Computed values

Task: estimate the RPBE result for Sn substituting for Cu at the (211) twin boundary of θ-CuAl2 (1.36 solute atoms per nm²) (remark: not checked against measurements; may include another fault beside the boundary; a lower, rearranged form isn't counted).
Answer: segregation energy at the most favorable site relative to the corresponding bulk CuAl2 site, negative if segregating -0.32 eV